DFT (PBE) gives rhombohedral chromium iron silicide (Cr3FeSi4) (R3, no. 146) (+1.2% biaxial strain parallel to (0001)) a magnetic moment per atom of 0.36 μ_B/atom. DFT (PBE) predicts that rhombohedral lithium vanadium oxide (Li8VO6) (R-3, no. 148) (+0.75% biaxial strain parallel to (0001)) has a magnetic moment per atom of 0.07 μ_B/atom. TPSS predicts that full-Heusler Pd2MnGe (+3% biaxial strain parallel to (001)) has a magnetic moment per atom of 1.01 μ_B/atom. In experiments on unstrained Pd2MnGe (L21, Fm-3m), the saturation moment per atom is 0.8 μB (spontaneous magnetisation at 4.2 or 5 K). hybrid DFT (HSE06) gives orthorhombic niobium vanadium oxide (Nb3VO8) (Cmmm, no. 65) (under uniaxial strain of -3% in the [010] direction, other dimensions fixed) (remark: not the ground state) a magnetic moment per atom of 0.33 μ_B/atom. DFT (PBE) gives rhombohedral magnesium copper oxide (MgCu4O5) (R-3m, no. 166) a magnetic moment per atom of 0.11 μ_B/atom. DFT (r2SCAN) gives rhombohedral strontium titanium iron oxide (Sr3TiFeO6) (R-3c, no. 167) a magnetic moment per atom of 0.00 μ_B/atom. DFT (PBE) predicts that MgCoO2 (Cm) (+1% biaxial strain in the (100) plane) has a magnetic moment per atom of 0.00 μ_B/atom. LAK predicts that cubic NbFeCaSrO6 (F-43m, no. 216) (remark: not the ground state) has a magnetic moment per atom of 0.50 μ_B/atom. DFT (LDA) predicts that trigonal ReWS3Se (P3m1, no. 156) has a magnetic moment per atom of 0.08 μ_B/atom. r2SCANh gives monoclinic lithium vanadium oxide (Li2VO3) (Cc, no. 9) (collinear AFM, moments changing sign from one (001) plane to the next) a magnetic moment per atom of 0.00 μ_B/atom. DFT (PBEsol) predicts that tetragonal MnSn2 (manganese distannide) (I4/mcm, no. 140) (-2.25% biaxial strain parallel to (100)) has a magnetic moment per atom of 0.63 μ_B/atom. DFT (PBEsol) predicts that L10 FePd (P4/mmm) has a magnetic moment per atom of 1.63 μ_B/atom. Experiment gives FePd (disordered fcc, Fm-3m) a saturation moment per atom of 1.5 μB (298 K, atomically disordered). DFT (r2SCAN) predicts that trigonal manganese cobalt indium antimonide (Mn3Co6In2Sb) (P-3m1, no. 164) has a magnetic moment per atom of 1.36 μ_B/atom. HSEsol predicts that a sheet of NdLaBr4 has a magnetic moment per atom of 0.74 μ_B/atom. DFT (PBE) gives orthorhombic Mn-Fe-Co-Ni compound MnFe2CoNi8 (Pmm2, no. 25) (under uniaxial strain of +2.4% in the [010] direction, other dimensions fixed) a magnetic moment per atom of 1.30 μ_B/atom. hybrid DFT (HSE06) gives orthorhombic Ba2AsVO6 (Amm2, no. 38) (remark: doubtful: the k-mesh, or the interpolation on it, may be too coarse) a magnetic moment per atom of 0.08 μ_B/atom. DFT (r2SCAN) predicts that V3PdZn8 (P4/mmm) (remark: not the ground state) has a magnetic moment per atom of 0.40 μ_B/atom. DFT (r2SCAN) gives cubic Co-Ni compound CoNi (Pm-3m, no. 221) a magnetic moment per atom of 1.28 μ_B/atom. In experiments on CoNi (Fm-3m), the saturation moment per atom is 1.2 μB (extrapolated to 0 K and infinite field, magnetic induction). DFT (LDA) predicts that tetragonal Co2B (dicobalt boride) (I4/mcm, no. 140) has a magnetic moment per atom of 0.57 μ_B/atom. Experimentally, it has a saturation moment per atom of 0.507 μB (Al2Cu type, bulk magnetic measurements). PBE+U predicts that tetragonal manganese tantalum fluoride (MnTaF6) (P42/mcm, no. 132) has a magnetic moment per atom of 0.50 μ_B/atom. MS2 predicts that NiAs-type iron telluride has a magnetic moment per atom of 0.69 μ_B/atom. PBE+U gives alpha-manganese sulfate a magnetic moment per atom of 0.83 μ_B/atom. DFT (PBEsol) gives RePdAgIn (F-43m) a magnetic moment per atom of 0.53 μ_B/atom. DFT (r2SCAN) predicts that double perovskite strontium copper tellurate (+1.6% biaxial strain parallel to (001)) has a magnetic moment per atom of 0.10 μ_B/atom. MS2 gives tetragonal sodium molybdenum oxide (NaMo2O4) (I41/amd, no. 141) a magnetic moment per atom of 0.00 μ_B/atom. DFT (PBE) predicts that orthorhombic nickel zinc oxide (Ni4ZnO5) (Immm, no. 71) (+2% biaxial strain parallel to (001)) has a magnetic moment per atom of 0.78 μ_B/atom. DFT (PBEsol) predicts that cubic Co-Ti compound CoTi (Pm-3m, no. 221) (same cell size and shape as CoAl) (remark: doubtful) has a magnetic moment per atom of 0.00 μ_B/atom. DFT (r2SCAN) gives triclinic lithium manganese vanadium fluoride (Li6MnV2F18) (P1, no. 1) a magnetic moment per atom of 0.11 μ_B/atom. DFT (LDA) predicts that trigonal manganese platinum gold antimonide (Mn3PtAu2Sb3) (P3m1, no. 156) has a magnetic moment per atom of 1.50 μ_B/atom. DFT (PBE) predicts that bcc iron (Im-3m, no. 229) has a magnetic moment per atom of 2.19 μ_B/atom. When it is measured, the saturation moment per atom is 2.2 μB (bcc). DFT (PBE) gives SrBaRhO4 (I4mm) (remark: doubtful) a magnetic moment per atom of 0.13 μ_B/atom. DFT (PBEsol) predicts that Mn2Co2N (Cmmm) (+3% shear strain between [010] and [100]) has a magnetic moment per atom of 1.32 μ_B/atom.